First-principles data

r²SCAN+rVV10 predicts that the band of the antisymmetric N-H stretch of hydrogen-bonded NH2 bonded to Si (mixed with the antisymmetric N-H stretch of weakly hydrogen-bonded NH2 bonded to Si; one mode per cell) at the reacting site after the step Ru(dmbd)(CO)3 → Ru(dmbd)(CO)2* + CO (dmbd = 2,3-dimethylbutadiene) on β-Si3N4(0001) surface terminated with 6.0 NH2 and 6.0 NH per nm² (computational cell 1.5 nm² in area) (remark: such values missed their lab check in r2SCAN+rVV10; the product may have lower forms; rough for a hydrogen-bonded group) has an anharmonic frequency (Morse estimate) of 3474 cm^-1.
r²SCAN+rVV10 predicts that the band of the O-H stretch of hydrogen-bonded OH bonded to two Al and Hf (the higher in wavenumber of 2 such; one mode per cell) at the reacting site after the step O-H* + Hf(OMe)4 → O-Hf(OMe)3* + MeOH on OH-terminated α-Al2O3(0001) with 15.3 bridging OH nm⁻² (computational cell 1.4 nm² in area) (remark: such values missed their lab check in r2SCAN+rVV10; the product may have lower forms; rough for a hydrogen-bonded group) has an anharmonic frequency (Morse estimate) of 3523 cm^-1.
r²SCAN+rVV10 gives the band of the O-H stretch of weakly hydrogen-bonded OH bonded to Ga (one mode per cell) at the reacting site before the step O-GaMe2* + H2O → O-GaMe(OH)* + CH4 (earlier: GaMe3 binds at O-H and loses Me as CH4) on amorphous InGaZnO4 with 6.9 OH per nm² (1.2 nm² cell) (remark: such values missed their lab check in r2SCAN+rVV10; one small patch, and a learned potential made the glass; rough for a hydrogen-bonded group) an anharmonic frequency (Morse estimate) of 3502 cm^-1.
r²SCAN+rVV10 predicts that the band of the O-H stretch of hydrogen-bonded OH bonded to Hf and Si (one mode per cell) at the reacting site before the step O-HfCl3* + H2 → O-HfHCl2* + HCl (earlier: HfCl4 binds at O-H and loses Cl as HCl) on α-cristobalite SiO2(101) with a single-silanol density of 4.9 nm⁻² (computational cell 1.6 nm² in area) (remark: such values missed their lab check in r2SCAN+rVV10; rough for a hydrogen-bonded group) has an anharmonic frequency (Morse estimate) of 3326 cm^-1.
r²SCAN+rVV10 gives the band of the O-H stretch of hydrogen-bonded OH bonded to Hf and two La (one mode per cell) at the reacting site after the step O-H* + HfCl4 → O-HfCl3* + HCl on hydroxylated hexagonal La2O3(0001) at a coverage of 10.0 OH per nm² (computational cell 1.2 nm² in area) (remark: such values missed their lab check in r2SCAN+rVV10; one of several forms of this termination; the product may have lower forms; rough for a hydrogen-bonded group) an anharmonic frequency (Morse estimate) of 3403 cm^-1.